Task: estimate the DFT-HSE06 result for the germanium vacancy in rutile germanium(IV) oxide (charge -1, spin 1/2, about Cs symmetry, nucleus: O with 1 O at 1.33 Å and 2 Ge at 1.93 to 2.03 Å, 1.33 Å from the atom with the most spin) (remark: the state is in doubt).
Answer: a_iso(¹⁷O) -18.9 MHz, ¹⁷O dipolar hyperfine coupling T (A∥ = a_iso + 2T) -30.4 MHz, ¹⁷O quadrupole coupling constant -12.7 MHz, asymmetry of the EFG tensor 0.60, local spin population from Voronoi analysis 0.152 electrons and local s-channel spin population (PAW-sphere projection) 0.003 electrons

Q: What does ωB97X-D3(BJ) give for gaseous Rh(iPr-amd) (name: (N,N'-diisopropylacetamidinato)rhodium) (remark: a ground state's spin is unsure)?
A: The vibrational zero-point energy is 6.648 eV.

Q: What does r2SCAN + T-matrix and Boltzmann transport give for gallium-site zinc in corundum-type gallium sesquioxide (q = -1, defect density 1×10²⁰ cm⁻³, without phonon-carrier scattering, orientational average) (remark: this method missed its lab check on dopants that give free carriers; the defect's scattering is probably a little low)?
A: The 300 K lattice thermal conductivity with phonon MFPs boundary-limited to 20 nm is 5.82 W/(m K), the 300 K lattice thermal conductivity with phonon MFPs boundary-limited to 100 nm is 9.03 W/(m K) and the 300 K lattice thermal conductivity with phonon MFPs boundary-limited to 1000 nm is 13.4 W/(m K).

Q: What does DFT-HSE06 give for a tin–fluorine defect pair (Sn_Si–F_O) in low quartz (silicon(IV) oxide) (charge 0, spin 1/2, about C1 symmetry, nucleus: O with 1 Si at 1.59 Å and 1 Sn at 1.93 Å, 1.93 Å from the atom with the most spin)?
A: The a_iso(¹⁷O) is -81.1 MHz, the ¹⁷O dipolar hyperfine coupling T (A∥ = a_iso + 2T) is -17.8 MHz, the ¹⁷O quadrupole coupling constant is -5.33 MHz, the asymmetry of the EFG tensor is 0.44, the local spin population from Voronoi analysis is 0.106 electrons and the local s-channel spin population (PAW-sphere projection) is 0.010 electrons.

Q: What does B2GP-PLYP-D3(BJ)//ωB97X-D3(BJ) give for dissociative electron ionisation of an isolated CHBrI molecule giving neutral CBrI, H⁺ and 2 outgoing electrons (remark: not checked against measurements)?
A: The E_th (thermochemical, 0 K) is 17.38 eV.

Task: estimate the DD-PBE0 on HSE06 geometries result for an interstitial oxygen atom in beta-trisilicon tetranitride (charge +1, spin 1/2, about C1 symmetry, nucleus: O with 1 N at 1.30 Å and 1 Si at 1.66 Å, part of the defect, 1.3 Å from the atom with the most spin).
Answer: a_iso(¹⁷O) -51.0 MHz, ¹⁷O dipolar hyperfine coupling T (A∥ = a_iso + 2T) -40.7 MHz, ¹⁷O quadrupole coupling constant -11.7 MHz and local spin population from Voronoi analysis 0.218 electrons

Task: estimate the HSE06 on r2SCAN geometries result for a Ga atom (bonded to 4 O; 3.71 Å from the defect) at an O vacancy holding one H (charge +1; as H on metal; the missing O was bonded to 3 In and 1 Ga; nearest metals Ga at 1.9 Å, In at 2.2 Å, In at 2.4 Å, In at 2.6 Å and Ga at 3.6 Å) in InGaZnO4 (amorphous) (remark: such values missed their lab check; a learned potential made the glass).
Answer: ⁷¹Ga quadrupole coupling constant (C_Q) 17.0 MHz

Q: What does ωB97M-V//ωB97X-D3(BJ) give for ion-pair dissociation of gaseous As(OH) into As⁺ and OH⁻ by electron impact (remark: not checked against measurements; an atom's spin-orbit lowering may be too small)?
A: The E_th (thermochemical, 0 K) is 11.14 eV.

Task: estimate the DFT-HSE06 result for interstitial C in wurtzite AlN [P63mc] (net spin 2 μB at charge 0 and 1 μB at charge -1, in a metastable form at charge 0) (remark: the spin is unsure; such values missed their lab check).
Answer: Franck–Condon relaxation energy in charge state 0 after a vertical transition from charge state -1 1.06 eV, dimensionless Huang–Rhys coupling constant S for the defect relaxing in charge state 0 from its charge -1 geometry 21, effective phonon energy at charge 0, 0/-1 configuration coordinate 44 meV, Franck–Condon relaxation energy in charge state -1 after a vertical transition from charge state 0 1.17 eV, dimensionless Huang–Rhys coupling constant S for the defect relaxing in charge state -1 from its charge 0 geometry 19 and effective phonon energy at charge -1, 0/-1 configuration coordinate 57 meV

Task: estimate the scalar-relativistic ωB97M-V result for a free pair of neutral tellurium and lutetium atoms (state: lowest found, energy reference: free atoms) (remark: not checked against measurements).
Answer: two-body interaction energy at 1.5 Å separation 37.58 eV, two-body interaction energy at 1.6 Å separation 25.11 eV, two-body interaction energy at 1.8 Å separation 9.820 eV, two-body interaction energy at 2 Å separation 2.102 eV, two-body interaction energy at 2.2 Å separation -1.659 eV and two-body interaction energy at 2.4 Å separation -3.246 eV

Task: estimate the CCSD(T)//ωB97X-D3(BJ) result for the dissociation of YCl3(CO) into YCl2(CO) and Cl in the gas phase (remark: not checked against measurements).
Answer: bond strength (BDE, 0 K) 5.24 eV

Task: estimate the PBEsol ΔSCF on HSE06 geometries result for a Si atom (bonded to 3 O at 1.63 to 1.65 Å and 1 Si at 2.41 Å; 1.3 Å from the defect's centre; 2.7 Å into the amorphous SiO2 from the Si/SiO2 interface at the channel's upper face) at an O vacancy (charge 0; 2.7 Å into the amorphous SiO2 from the SiO2/HfO2 interface nearest the channel's upper face) in a stack of HfO2/SiO2/(001) Si heterostructure (remark: atoms' shifts narrowly missed their lab check; one small model of the interface; the frozen core made Si's shifts 12% too large in test molecules; includes this model's interface dipole).
Answer: Si 2p core-level shift relative to the mean binding energy inside defect-free Si 2.89 eV, Si 2p initial-state shift with respect to the average binding energy in the interior of the silicon without the defect 1.38 eV and core-hole relaxation contribution to the Si 2p photoelectron binding-energy shift, with zero at the mean line inside the defect-free silicon 1.51 eV